DFT results

crystal & symmetry & system & method & result \\
\hline
P$_{2}$Ru$_{2}$Sr & No. 139 & Ir$_\text{Ru}$, on 1 of 10 sublattice sites & DFT (r2SCAN) & unit cell dimension a 4.023 Å; unit cell dimension c 11.41 Å; average distance from the dopant site to its 4 nearest neighbors 2.344 Å; change in cell volume per atom 0.356 % \\
BaAg3Sn & I4mm & Cd substituting for Ag (5-fold site), 1 in 15 & DFT (r2SCAN) & unit cell dimension a 5.021 Å; unit cell dimension c 10.45 Å; average distance from the dopant site to its 5 nearest neighbors 2.862 Å; change in cell volume per atom 0.865 % \\
1T-vanadium disulfide & - & F$_\text{S}$, doped with 5.56% fluorine & rVV10 & unit cell dimension a 3.260 Å; unit cell dimension c 5.796 Å; average distance from the dopant site to its 3 nearest neighbors 2.222 Å; change in cell volume per atom 0.623 % \\
W (tungsten) & No. 229 & Zr$_\text{W}$, on 1 of 32 sublattice sites & DFT (r2SCAN) & unit cell dimension a 3.178 Å; average distance from the dopant site to its 8 nearest neighbors 2.795 Å; change in cell volume per atom 0.761 % \\
Ge$_{2}$Si$_{5}$Sn$_{7}$ & No. 160 & Al$_\text{Ge}$ (next to 1 Si and 3 Sn), on 1 of 6 sublattice sites & DFT (r2SCAN) & unit cell dimension a 4.260 Å; unit cell dimension c 73.95 Å; average distance from the dopant site to its 4 nearest neighbors 2.584 Å; change in cell volume per atom 0.105 % \\
CGeSi$_{3}$ & No. 8 & - & DFT (r2SCAN) & unit cell dimension a 6.214 Å; b-axis length 3.588 Å; unit cell dimension c 15.10 Å \\
K$_{2}$As$_{3}$ & Fmmm, #69 & rubidium incorporated on the potassium sublattice (8-fold site), 1 in 12 & DFT (r2SCAN) & unit cell dimension a 8.757 Å; b-axis length 9.846 Å; unit cell dimension c 14.98 Å; average distance from the dopant site to its 8 nearest neighbors 3.582 Å; change in cell volume per atom 1.145 % \\
LaSb$_{6}$Y$_{5}$ & No. 12 & Sm$_\text{Y}$ (site 3 of 3), on 1 of 15 sublattice sites & DFT (PBEsol) & unit cell dimension a 7.576 Å; b-axis length 13.13 Å; unit cell dimension c 7.575 Å; average distance from the dopant site to its 6 nearest neighbors 3.116 Å; change in cell volume per atom 0.565 % \\
fergusonite YNbO4 & C2/c & K substituting for Y, 1 in 4 & DFT (r2SCAN) & unit cell dimension a 7.111 Å; b-axis length 11.18 Å; unit cell dimension c 5.091 Å; average distance from the dopant site to its 8 nearest neighbors 2.601 Å; change in cell volume per atom 4.490 % \\
Ge$_{5}$Si$_{6}$Sn$_{5}$ & No. 1 & - & DFT (r2SCAN) & unit cell dimension a 4.126 Å; b-axis length 7.220 Å; unit cell dimension c 14.16 Å \\
ZrTaNb4N6 & P3m1 & - & DFT (r2SCAN) & unit cell dimension a 2.994 Å; unit cell dimension c 16.76 Å \\
AgF & P63/mmc & Hg substituting for Ag, 1 in 18 & DFT (r2SCAN) & unit cell dimension a 3.181 Å; unit cell dimension c 6.536 Å; average distance from the dopant site to its 6 nearest neighbors 2.387 Å; change in cell volume per atom 1.073 % \\